Crystal, Space group, Case, Functional, net moment change per monovacancy (ΔM_vac) [Bohr magnetons]
SbAsS3, P21/c, neutral S vacancy, r²SCAN+rVV10, 0.00